DFT results

compound  symmetry  method  calculated onset–gap separation (E_onset − E_gap) [eV]  absorption threshold for vertical transitions at α = 10 μm⁻¹ [eV]  direct absorption coefficient at 589 nm [per μm]  theoretical maximum power conversion efficiency of a 0.5 μm thick solar cell from direct absorption [%]
Na3MnIn3S8  R-3m  r2SCAN shifted to the HSE06 gap  0.21  2.15  9.0  26.3
Sr2BiFeO6  P2_1/c, No. 14  r2SCAN+U shifted to the HSE06 gap  0.52  3.01  0.072  11.6